Computed values

[ωB97X-D3(BJ)] gaseous C6H6⁺, doublet, cation of: benzene: min. signed Hirshfeld charge on one CH unit = 0.13 e, Hirshfeld charge of the most positive CH group = 0.23 e, min. Hirshfeld spin on one CH group = 0.06, maximum Hirshfeld spin on an individual CH fragment = 0.37
[ωB97X-D3(BJ)] gaseous CHF=CH, name: 2-fluorovinyl radical: min. signed Hirshfeld charge on one CH unit = 0.01 e, Hirshfeld charge of the most positive CH group = 0.08 e, Hirshfeld charge of the fluorine atom = -0.09 e, min. Hirshfeld spin on one CH group = 0.07, maximum Hirshfeld spin on an individual CH fragment = 0.88, Hirshfeld Nα − Nβ for the F atom = 0.05
[ωB97X-D3(BJ)] gaseous pyrrole: min. signed Hirshfeld charge on one CH unit = -0.06 e, Hirshfeld charge of the most positive CH group = 0.02 e, Hirshfeld partial charge on the NH unit = 0.07 e